First-principles data

We ran r2SCAN-L on Ti5Al (Cmmm) and found that its density of states within about 0.2 eV of the Fermi energy is 1.265 states/eV per atom.
We ran r²SCAN on RuPtAl2 (P4/mmm) and found that its density of states within about 0.2 eV of the Fermi energy is 0.157 states/eV per atom and its mean Fermi velocity ⟨vF⟩ is 8.136 10⁵ m/s.